First-principles data

r2SCAN gives manganese cobalt phosphide (Mn3CoP) (P4mm, No. 99) a volumetric mass density of 4.90 g/cm^3 and a cohesive energy of the solid of 3.46 eV per atom.

r2SCAN predicts that AlLuO2F2 (C2/c, No. 15) has a magnetization M of 0.00 μB/atom.